Task: estimate the HSE06 result for the (100) surface of Ti4InGa (C2/m) (13.5 Å film).
Answer: work function 3.59 eV